First-principles data

trigonal CaPbZn2O2S2 (#156) (on the lattice of SrPbZn2O2S2) was studied in rev-vdW-DF2, where its elastic tensor component C33 equals 82.12 GPa, its elastic tensor component C44 equals 23.75 GPa and its Poisson's ratio (Hill) equals 0.287.

Within r²SCAN, trigonal Hf2Ni4ZnAl (#164) is found to have an elastic tensor component C33 of 261.3 GPa, an elastic tensor component C44 of 64.19 GPa, a Poisson's ratio (Hill) of 0.329, a polycrystalline longitudinal sound velocity of 5.019 km s⁻¹, an isotropic aggregate V_S of 2.531 km s⁻¹ and a Θ_D (elastic) of 349.7 K.

Zr4PtIn3 (P4/mmm) was studied in PBEsol, where its elastic tensor component C33 equals 162.8 GPa, its elastic tensor component C44 equals 82.85 GPa, its Poisson's ratio (Hill) equals 0.298, its polycrystalline longitudinal sound velocity equals 4.458 km s⁻¹, its isotropic aggregate V_S equals 2.390 km s⁻¹ and its Θ_D (elastic) equals 290.9 K.

Within r²SCAN, tetragonal LaRhIn4Si2 (#123) is found to have an elastic tensor component C33 of 124.9 GPa, an elastic tensor component C44 of 43.02 GPa, a Poisson's ratio (Hill) of 0.345, a polycrystalline longitudinal sound velocity of 4.127 km s⁻¹, an isotropic aggregate V_S of 2.008 km s⁻¹ and a Θ_D (elastic) of 238.9 K.

rhombohedral Ba2PdTe (#166) was studied in HSE06, where its elastic tensor component C33 equals 45.12 GPa, its elastic tensor component C44 equals 19.82 GPa, its Poisson's ratio (Hill) equals 0.271, its polycrystalline longitudinal sound velocity equals 3.014 km s⁻¹, its isotropic aggregate V_S equals 1.690 km s⁻¹ and its Θ_D (elastic) equals 164.4 K.

Within r²SCAN, tetragonal Zr2Ti4TaMoGe4 (#107) is found to have an elastic tensor component C33 of 303.0 GPa, an elastic tensor component C44 of 58.74 GPa, a Poisson's ratio (Hill) of 0.320, a polycrystalline longitudinal sound velocity of 5.553 km s⁻¹, an isotropic aggregate V_S of 2.858 km s⁻¹ and a Θ_D (elastic) of 371.7 K.

Co2WSi2 (I4/mmm) was studied in PBEsol, where its elastic tensor component C33 equals 390.9 GPa, its elastic tensor component C44 equals 72.94 GPa, its Poisson's ratio (Hill) equals 0.337, its polycrystalline longitudinal sound velocity equals 6.069 km s⁻¹, its isotropic aggregate V_S equals 3.007 km s⁻¹ and its Θ_D (elastic) equals 437.9 K.

tetragonal Zr3Ta3In2 (#107) was studied in r²SCAN, where its elastic tensor component C33 equals 147.4 GPa, its elastic tensor component C44 equals 76.63 GPa, its Poisson's ratio (Hill) equals 0.309, its polycrystalline longitudinal sound velocity equals 4.333 km s⁻¹, its isotropic aggregate V_S equals 2.280 km s⁻¹ and its Θ_D (elastic) equals 276.9 K.

Within PBEsol, VGe2 (P6222) is found to have an elastic tensor component C33 of 371.5 GPa, an elastic tensor component C44 of 108.5 GPa, a Poisson's ratio (Hill) of 0.197, a polycrystalline longitudinal sound velocity of 6.289 km s⁻¹, an isotropic aggregate V_S of 3.863 km s⁻¹ and a Θ_D (elastic) of 524.0 K.

Within r²SCAN, tetragonal MoTi4N5 (#139) (on the lattice of HfTi4N5) is found to have an elastic tensor component C33 of 521.2 GPa, an elastic tensor component C44 of 113.2 GPa, a Poisson's ratio (Hill) of 0.257, a polycrystalline longitudinal sound velocity of 8.772 km s⁻¹, an isotropic aggregate V_S of 5.017 km s⁻¹ and a Θ_D (elastic) of 770.4 K.

hexagonal Mg4IrPtIn2 (#187) was studied in r²SCAN, where its elastic tensor component C33 equals 140.4 GPa, its elastic tensor component C44 equals 23.49 GPa, its Poisson's ratio (Hill) equals 0.347, its polycrystalline longitudinal sound velocity equals 4.191 km s⁻¹, its isotropic aggregate V_S equals 2.029 km s⁻¹ and its Θ_D (elastic) equals 252.5 K.

NiAs-type MgSe (P63/mmc) was studied in PBEsol, where its elastic tensor component C33 equals 142.1 GPa, its elastic tensor component C44 equals 30.09 GPa, its Poisson's ratio (Hill) equals 0.270, its polycrystalline longitudinal sound velocity equals 5.154 km s⁻¹, its isotropic aggregate V_S equals 2.895 km s⁻¹ and its Θ_D (elastic) equals 351.6 K.

tetragonal ordered Ba0.8Ca0.2O (#87) (on the lattice of Sr4CaO5) was studied in PBEsol, where its elastic tensor component C33 equals 152.6 GPa, its elastic tensor component C44 equals 30.25 GPa, its Poisson's ratio (Hill) equals 0.326, its polycrystalline longitudinal sound velocity equals 5.108 km s⁻¹, its isotropic aggregate V_S equals 2.596 km s⁻¹ and its Θ_D (elastic) equals 341.9 K.

hexagonal TlYbSe2 (#194) was studied in r²SCAN, where its elastic tensor component C33 equals 83.13 GPa, its elastic tensor component C44 equals 23.58 GPa, its Poisson's ratio (Hill) equals 0.265, its polycrystalline longitudinal sound velocity equals 3.164 km s⁻¹, its isotropic aggregate V_S equals 1.790 km s⁻¹ and its Θ_D (elastic) equals 194.9 K.

BaZn2P2 (P-3m1) was studied in BEEF-vdW, where its elastic tensor component C33 equals 122.6 GPa, its elastic tensor component C44 equals 33.45 GPa, its Poisson's ratio (Hill) equals 0.228, its polycrystalline longitudinal sound velocity equals 4.731 km s⁻¹, its isotropic aggregate V_S equals 2.810 km s⁻¹ and its Θ_D (elastic) equals 326.9 K.

Within r²SCAN+rVV10, trigonal NbWMoS6 (#156) is found to have an elastic tensor component C33 of 49.06 GPa, an elastic tensor component C44 of 15.50 GPa and a Poisson's ratio (Hill) of 0.232.